Calculated properties

| Crystal | Space group | System | Functional | Calculated band gap [eV] |
|---|---|---|---|---|
| Ca<sub>3</sub>AlGa<sub>2</sub>Si<sub>2</sub>NbO<sub>14</sub> | C2 | -0.5% [100] uniaxial strain | AM05 | 3.78 |